First-principles data

According to LDA, tetragonal Sr₂TiSnO₆ (I4/m, no. 87) (+0.75% uniaxial strain along [001]) has a V/N of 12.3 A^3/atom.
According to r2SCAN, tetragonal La₄InSnPb₄ (P4/m, no. 83) has a V/N of 32.1 A^3/atom.
According to PBE, orthorhombic ScMnPt (Amm2, no. 38) has a V/N of 17.8 A^3/atom.
According to PBEsol, cubic perovskite cesium cadmium fluoride (Pm3̄m, no. 221) (+2% biaxial strain in the (001) plane) has a V/N of 18.4 A^3/atom.
At the LDA level, monoclinic Sn₆SSe₂Te₃ (C2/m, no. 12) shows a V/N of 27.5 A^3/atom.
At the PET-MAD-S 1.6 (machine-learned potential) level, Ru4Sn3Si (R3) shows a V/N of 16.3 A^3/atom.
At the r2SCAN level, monoclinic SnGeSb₂Te₅ (Cm, no. 8) shows a V/N of 33.0 A^3/atom.
At the PBE level, orthorhombic NbReCo₂P₂ (Pmn2₁, no. 31) shows a V/N of 12.3 A^3/atom.